Computed values

trigonal MgCdSSe [P3m1, #156], (11-20)-oriented surface, thickness t = 10.4 Å | DFT-LDA (remark: doubtful: it includes the strain energy of another functional's geometry) | surface energy: 0.50 J/m²
trigonal ordered InP0.375As0.625 [P3m1, #156], neutral As vacancy (site 4 of 5), 48-atom supercell, elemental reference states | DFT-LDA (remark: doubtful: it includes the strain energy of another functional's geometry) | formation energy: 2.59 eV
hexagonal Rb3OI [P63/mmc, #194], neutral Rb vacancy, supercell size: 30 atoms | PBEsol+SOC | theoretical widest gap near the Fermi level: 1.059 eV | theoretical gap between filled and empty levels: 0.041 eV
Hg5ZnTe6 [P3m1], Cd substituting for Hg (site 3 of 5), 1 in 15 | HSE06 hybrid DFT (remark: doubtful: it includes the strain energy of another functional's geometry) | substitution energy: -0.64 eV